Calculated properties

r²SCAN gives rock-salt NbN (at the lattice parameters of HfN) a mean density of states in a window of roughly ±0.2 eV centred on EF of 0.526 states/eV per atom.